Simulation summary

Compound  System  Method  Result
first saddle point for Sn-N bond cleavage in SnF3-NHSn(OH)3, a cluster model of an oxidised tin nitride surface, by HF in water  3 further explicit waters, etchant at 1 mol/L, a path on which the metal first binds the new group; at this point: Sn-F forms and 2 H transfers  ωB97M-V/SMD//B3LYP-D4  Sn-N WBO (bond to leaving group) 0.52; intrinsic atomic orbital (IAO) charge on the Sn center 2.09 e; partial charge on the leaving nitrogen from intrinsic atomic orbital analysis -0.95 e; Wiberg bond index of the forming Sn–F bond 0.04
first intermediate in the aqueous cleavage of the Sn-N bond of SnF3-NHSn(OH)3 (a cluster model of the oxidised surface of a nitride of Sn) by HF2⁻  3 further explicit waters, etchant at 1 mol/L, a path on which the metal first binds the new group; at this point: with the bond whole and a new group other than water on the metal  ωB97M-V/SMD//B3LYP-D4  Sn-N WBO (bond to leaving group) 0.47; intrinsic atomic orbital (IAO) charge on the Sn center 2.07 e; partial charge on the leaving nitrogen from intrinsic atomic orbital analysis -0.95 e; WBI of the newly formed Sn–O bond 0.51